First-principles data

| Crystal | System | Functional | Remark | Thermochemical threshold energy at 0 K [eV] |
|---|---|---|---|---|
| gas-phase dissociative ionization e⁻ + SiMe3(CH2Ph) → SiMe2(CH2Ph) + CH3⁺ + 2 e⁻ | - | r²SCAN-D4//ωB97X-D3(BJ) | not checked against measurements | 13.75 |
| gas-phase ion-pair formation e⁻ + SiCl2(thf) → SiCl(thf)⁺ + Cl⁻ + e⁻ | thf: tetrahydrofuran | ωB97M-V//ωB97X-D3(BJ) | not checked against measurements | 6.42 |